Calculated properties

HSEsol predicts that Sn8CoMn3 (space group P422, #89) has a near-Fermi-level density of states (DOS, window half-width ≈ 0.4 eV) of 0.368 states/eV per atom, a spin polarisation in the vicinity of the Fermi level of -8.08 % and a largest atomic spin magnetic moment of 4.293 μB.